Crystal; Space group; System; Method; Result
β-Ga2O3; C2/m; Nb_{Ga}, charge +1, spin 1/2, on the Ga site with 6 O at a mean 2.00 Å, about Cs symmetry, nucleus: Ga with 4 O at 1.82 to 1.88 Å, 3.49 Å from the atom with the most spin, mean of 2 alike; DD-PBE0 on HSE06 geometries; "quadrupole coupling eQVzz/h of ⁶⁹Ga 18.9 MHz; net spin on the atom (in its Voronoi cell) 0.001 electrons"
wurtzite GaN; P63mc; interstitial Pt, charge +1, spin 1/2, about C1 symmetry, nucleus: Ga with 4 N at 1.90 to 1.95 Å, 3.63 Å from the atom with the most spin; HSE06; "quadrupole coupling eQVzz/h of ⁶⁹Ga -8.27 MHz; field-gradient asymmetry η 0.08; net spin on the atom (in its Voronoi cell) 0.002 electrons; net s spin on the atom (in its PAW sphere) -0.001 electrons; net p spin on the atom (in its PAW sphere) -0.003 electrons; net d spin on the atom (in its PAW sphere) 0.004 electrons"